Computed values

Crystal & Space group & System & Method & Remark & Result \\
\hline
α-quartz SiO2 & - & O interstitial (O_i), net spin 1 μB at charge +1 and 0 μB at charge 0, in a metastable form at charge +1 & DFT (r2SCAN) & this method missed its lab check & ε(+1/0) − Ev 0.26 eV; Ec − ε(+1/0) 6.35 eV \\
θ-Al2O3 & C2/m & interstitial H next to interstitial H, in its lowest form at each charge & hybrid DFT (HSE06) & the pair may not be bound; not checked against measurements & ε(+2/0) − Ev 3.47 eV; d(ET − EV)/dp, +2/0 level 2 meV/GPa; pressure derivative of the (+2/0) level depth below the conduction-band minimum 44 meV/GPa \\
3C-SiC & F-43m & vacancy–vacancy complex (VC–VC), in its lowest form at each charge & hybrid DFT (HSE06) & not checked against measurements & ε(+1/0) − Ev 1.81 eV; d(ET − EV)/dp, +1/0 level 4 meV/GPa; pressure derivative of the (+1/0) level depth below the conduction-band minimum -7 meV/GPa \\
ordered Sc0.125Al0.875N & Cm & Co in an interstitial position (Co_i), an ordered alloy & G0W0@r2SCAN + r2SCAN relaxation energies & a lower state may be missing; less sure for a partly filled d or f shell; the host's gap may be too narrow; not converged with the cell's size; not checked against measurements & ε(0/−1) − Ev 4.65 eV \\
Si & - & Se–Se complex (SeSi–SeSi), net spin 0 μB at charge +2 and 1 μB at charge +1 & HISS & this method missed its lab check & ε(+2/+1) − Ev 1.04 eV; Ec − ε(+2/+1) 0.38 eV \\
rhombohedral perovskite AlLaO3 & - & vacancy–vacancy complex (VLa–VO), in its lowest form at each charge & hybrid DFT (HSE06) & one charge is only metastable; not checked against measurements & ε(+1/0) − Ev 0.55 eV \\
rutile TiO2 & P42/mnm & Si replacing Ti (SiTi) & r2SCAN with HSE06 band edges + a polaron self-interaction correction & may be too deep; a charge may not be stable; the host's gap is unsure; the carriers probably lie mostly on the host's atoms & ε(+1/0) − Ev 0.28 eV; Ec − ε(+1/0) 3.09 eV \\
Hf_Mo in free-standing monolayer 2H-MoS2 & - & - & r2SCAN+rVV10 & such values missed their lab check & ε(+1/0) − Ev -0.20 eV; Ec − ε(+1/0) 1.96 eV; ε(+1/0) − E_vac -6.36 eV; ε(0/−1) − Ev 0.70 eV; Ec − ε(0/−1) 1.07 eV; ε(0/-1) − E_vac -5.46 eV \\